Simulation summary

compound	space group	system	theory	remark	result	expt.
CdHg₂ZnS₄(010) surface	Cm	4.1 Å film	HSE06@PBE	-	calculated VBM–CBM gap 2.59 eV	-
WPt₃(100) surface	I4/mmm	7.8 Å film	DFT-PBEsol	doubtful: it includes the strain energy of another functional's geometry	surface energy σ 2.64 J/m²	-
LiAgF₂	I-42d	Zn_Li, 1 in 8	MACE-MPA-0 (machine-learned potential)	-	substitution energy 1.58 eV	-
Se	Pbam	(110) surface, 14.5 Å film	DFT-PBEsol	doubtful: differences from other cells or methods may come from unequal k-meshes, smearings or other settings	average nearest-neighbor distance 2.406 Å; slab thickness between the outermost nuclei 13.40 Å; smallest interatomic separation 2.375 Å	-
HfSSe	P2₁/m	2D sheet, 3 layers	PBE+D3(BJ)	doubtful: the result may have an error that comes from the set-up or the analysis	average electron effective mass 0.39 mₑ	-
BaMg2N2	P2/m	(110) surface, 8.0 Å film	r2SCAN+D4	-	electronic DOS in a window of about ±0.2 eV centered on the Fermi energy 0.151 states/eV per atom	-
Mg2SnSiP4	I-4	-	PBE+D3	-	ΔEf -0.41 eV per atom	-
hübnerite (manganese tungsten oxide)	-	(001) slab, 10.0 Å film	DFT-r2SCAN	doubtful: it includes the strain energy of another functional's geometry	surface energy σ 1.14 J/m²	-
CoNiSi₄	R-3m	-	DFT-PBEsol	-	a-axis lattice constant 3.779 Å; cell parameter along the c axis 18.53 Å; ρ 4.999 g/cm³; average nearest-neighbor distance 2.296 Å; smallest interatomic separation 2.282 Å	-
Sc₄HfZrO₁₀	Pm	-	DFT-PBEsol	-	a-axis lattice constant 3.921 Å; b lattice parameter 10.46 Å; cell parameter along the c axis 5.556 Å	-
ZnGeN2	R3m	-	PET-MAD-S 1.6 (machine-learned potential)	-	lowest optical-branch frequency at the BZ center (negative for an imaginary mode) 133.6 cm^-1	-
Ni₂GeSi(100) surface	Pmn2₁	3.4 Å film	DFT (LDA)	-	electronic DOS in a window of about ±0.2 eV centered on the Fermi energy 0.697 states/eV per atom	-
LiI	Fm-3m	(001) surface, 8.9 Å film	HSE06@PBE	-	calculated VBM–CBM gap 5.17 eV	bulk LiI (NaCl structure, Fm-3m): band gap = 6.1 eV
SnSi4C5	P3m1	neutral Si vacancy (site 2 of 4), 40-atom cell, from the pure elements	DFT (LDA)	doubtful: it includes the strain energy of another functional's geometry	ΔEf 7.24 eV	-
TiMo₂	Fmmm	-	DFT-PBEsol	-	electronic DOS in a window of about ±0.2 eV centered on the Fermi energy 1.035 states/eV per atom; Fermi velocity averaged over the Fermi surface 4.672 10⁵ m/s	-
LaPd2AsP	I4mm	-	DFT-r2SCAN	-	ρ 8.153 g/cm³; average nearest-neighbor distance 2.579 Å; average distance from As to its 5 nearest neighbors 2.591 Å; average distance from P to its 5 nearest neighbors 2.428 Å	-